Calculated properties

## ordered Sn0.1Ge0.7Si0.2 (No. 160), Ga_Si (next to 4 Ge), dopant: Ga, 16.7%
PBEsol results
electronic density of states near the Fermi level (within about 0.4 eV): 0.100 states/eV per atom

## InI (Cmcm)
MACE-MPA-0 (machine-learned potential) results
formation energy from the elements: -0.60 eV per atom
observed: formation enthalpy -116.3 kJ/mol (298 K)